[r²SCAN] Cu₃Pd₆Ni₂ in P1̄, no. 2: net magnetization = 0.27 Bohr magnetons per atom
[r2SCAN+U] Sr2Fe2O5 in Ima2: net magnetization = 0.00 Bohr magnetons per atom